Calculated properties

a single Mo adatom on Rh(111) covered by one pseudomorphic Ir layer was studied in r2SCAN+rVV10 (remark: not checked against measurements; the program warned about an electronic state; the slab's magnetism may be an artefact; the added element's arrangement is assumed), where its ΔE_hop, easy direction equals 0.533 eV.
Within RPBE on r2SCAN+rVV10 geometries, (0001)-oriented wurtzite Al0.67Sc0.33N between shorted (111)-oriented platinum electrodes (8 cation planes thick, ordered alloy with zigzag chains of the rarer cation, fcc Pt strained to fit the film, abrupt single-domain model, with 1/3 N removed for each outermost cation at its top interface, polarized away from the top interface) (remark: not checked against measurements) is found to have an out-of-plane E-field in the film (negative if depolarizing) of 3.1 MV/cm.
a 4-atom Sn cluster on Si(111), with one H on each top Si atom (lowest form found, unreacted with the surface) was studied in HSE06+D3(BJ)//r2SCAN+rVV10 (remark: the same calculation in r2SCAN+rVV10 missed its lab check; rests on an intact structure that is metastable against reacting with the surface; the flat form isn't level), where its Eb = [n E_adatom/slab − E_cluster/slab − (n − 1) E_slab]/n equals 1.55 eV, its energy released per atom on forming the adsorbed cluster from free gas-phase atoms (positive if exothermic) equals 2.48 eV and its energy to split into supported clusters of 2 and 2 atoms equals 3.07 eV.
Within HSE06, interstitial F in a stack of orthorhombic Hf0.5Zr0.5O2 between TiN(111) electrodes with 5.6 more O per nm² (2.1 Å from the electrode's outer plane at interface 2, 6.3×10¹³ per cm²) (remark: one site in one model; run without spin) is found to have a defect-to-electrode electron transfer (Bader charge analysis) of -0.33 and a Bader charge on F of -0.81 e.
Within HISS, interstitial fluorine in amorphous indium gallium zinc oxide (In:Ga:Zn = 4:1:1) (fluoride site at q = -1, F–In bond lengths 2.20 and 2.26 Å, Fermi level at the CBM, referenced to ½F2) (remark: a learned potential made the glass; not checked against measurements; one site in one model; includes a lasting rearrangement of the glass) is found to have a ΔEf (charge -1) of -3.53 eV.
Within r2SCAN on r2SCAN+rVV10 geometries, an F atom (bonded to Al of the surface) of the adsorbed product of the step MoF6 → MoF5* + F* on bare α-Al2O3(0001) (coverage 0.73 per nm²) (remark: the product may have lower forms) is found to have a ground-state q_Bader(F) of -0.85 e, a Q_Bader of F (final state, incl. core-hole charge) of 0.01 e and a screening electrons gained by the adsorbate with the core hole (Bader count, which overstates charge transfer) of 0.17.
Within r2SCAN, an O atom (bonded to 3 Zn; 2.78 Å from the defect) at an O vacancy (charge 0; the missing O was bonded to 2 In and 2 Zn; nearest metals In at 1.6 Å, Zn at 1.8 Å, Zn at 2.1 Å, In at 2.3 Å and Ga at 3.7 Å) in amorphous InGaZnO_x (In/Ga/Zn molar ratio 5/1/6) (remark: not checked against measurements; a learned potential made the glass; with the core hole its sign may differ) is found to have an initial-state O 1s core-level shift (CLS) from the mean O binding energy in the defect-free film of -0.40 eV and an initial-state ΔBE(O 1s) vs. the same atom without the defect of 0.32 eV.
Within RPBE, a single Mo adatom on one layer of pseudomorphic Rh on Ir(111) (remark: not checked against measurements; the added element's arrangement is assumed) is found to have a ΔE_hop, easy direction of 0.472 eV.
the fluorite CoSi2 Σ11 (113)[1-10] symmetric tilt boundary with Ag replacing Si (solute coverage of 2.13 nm⁻²) was studied in PBEsol + Landauer transport (remark: the same calculation in r2SCAN missed its lab check on pure metals' clean boundaries; may not be converged), where its increase in resistance-area product over the clean boundary equals -0.11 fΩ m², its area-specific resistance equals 1.77 fΩ m², its mean electron reflection probability equals 58.8 % and its conductance per area from the Landauer formula equals 0.3333 ×10¹⁵ S/m².
the (101) orthorhombic Ni2Si surface (Pnma, no. 62) (outer planes as cut: Ni/Ni/Ni/Si at depths of 0.0/0.1/0.4/0.7 Å, axes: 5.0 × 3.7 × 7.0 Å) was studied in rev-vdW-DF2 (remark: not checked against measurements), where its surface energy (at mid-range chemical potentials) equals 2.6 J m-2, its surface energy (Si-poor limit) equals 2.5 J m-2 and its surface energy (Si-rich limit) equals 2.8 J m-2.
Within r2SCAN-D4/SMD//B3LYP-D4, the aqueous oxidation of the Si-C bond of Si(OH)3-CH2SiH3 (a cluster model of SiC or SiCO) by H2O2 (3 additional explicit water molecules, 1 M etchant, stepwise oxidation) (remark: this method missed its lab check; in ωB97M-V/SMD it lies below a neighboring minimum, so is no barrier from that side) is found to have a relative Gibbs free energy of TS1 (Si-O bond forming and 2 H transfers, 25 °C, separated reactants set to zero) of 76.6 kJ/mol.
Within HSE06, t-Hf0.5Zr0.5O2 (space group P42/nmc) co-doped with 12.5% Gd and 6.25% Ge on cation sites plus 3.12% compensating V_O per O site (stress-free, Hf13Zr13Gd4Ge2O62 SQS supercell, one configuration) (remark: the same calculation in r2SCAN+rVV10 missed its lab check; the tetragonal cell is distorted, and is tetragonal only on average) is found to have a ⟨ε^S⟩, static relative permittivity of 31.0, a lowest principal clamped static permittivity ε^S of 23.9, an intermediate principal low-frequency dielectric constant at constant strain, ionic plus electronic of 32.9 and a largest principal low-frequency dielectric constant, clamped (fixed strain) of 36.3.
Within HSE06, the K(Al) defect in wurtzite AlN (most stable geometry for each charge state) (remark: the spin is unsure; not checked against measurements) is found to have an algebraically smallest eigenvalue of Pij, the elastic dipole tensor, in the 0 charge state (positive if the crystal expands) of 18.2 eV, a middle principal value of the elastic dipole tensor Pij at q = 0 (positive = expands the crystal) of 21.8 eV and a P1 in the 0 charge state (elastic dipole principal values ordered P1 ≥ P2 ≥ P3, positive for dilatation of the crystal) of 22.3 eV.
The reaction MoCl5 → MoCl4* + Cl* at a full inhibitor layer of acetic acid (bound by AcOH + OH* → C2H3O2* + H2O; 3.8 per nm²) on disordered RuO2 layer on Ru(0001), with 3.8 OH per nm² (a model of ruthenium's native oxide) (1.57 nm² periodic slab model) was studied in r2SCAN+rVV10 (remark: one patch of a glass that a learned potential made; other bonds change too), where its r‡(Mo–Cl) for the reacting atoms equals 3.05 Å and its r‡(Cl–Ru) for the reacting atoms equals 2.31 Å.
Within HSE06, the Pt(In) defect in bixbyite In2O3 (In site with S6 symmetry, charge state +1) is found to have a separation between the platinum atom and each of its 6 nearest oxygen atoms of 2.03 Å and a harmonic platinum–oxygen stretch constant for the 6 closest oxygen atoms of 10.1 eV/Å².
Zr-O bond breaking by OH⁻(aq) in ZrO2 modeled as a Zr(OH)3-OZr(OH)3 cluster (reactants plus 3 explicit H2O, etchant conc. 1 M, hydrolysis route) was studied in ωB97M-V/SMD//B3LYP-D4 (remark: this method missed its lab check; includes the metal's uptake of water; the metal may hold too few waters; forms with a further bridge, which can be much lower, were left out), where its ΔE_elec of the reactant complex vs. separated reactants equals -180.2 kJ/mol, its Eel(TS) − ΣE_el(isolated reactants) for Zr–O cleavage equals -138.8 kJ/mol and its ΔE_elec of the product complex vs. separated reactants equals -153.1 kJ/mol.